Computed values

A neutral niobium antisite on the nickel site (site 1 of 2) in intermetallic NbNi2 in #194 (supercell of 36 atoms) was studied in DFT (r2SCAN), where its mean outward shift of the defect site's first shell of neighbours equals 0.079 Å and its largest shift of a host atom equals 0.098 Å.